| formula | space group | theory | remark | E_mix (ref. ZnTe and HgTe, both P6422) [meV per atom] |
|---|---|---|---|---|
| orthorhombic ZnHg2Te3 | I212121, #24 | PET-OMat-S (machine-learned potential) | doubtful: the cell and its end members may not have kept one structure | 9.955 |
| orthorhombic ZnHg5Te6 | I222, #23 | rVV10 | doubtful: it includes the strain energy of another functional's geometry | -4.591 |
| orthorhombic Zn2HgTe3 | I212121, #24 | HSE06 | doubtful: it includes the strain energy of another functional's geometry | 10.73 |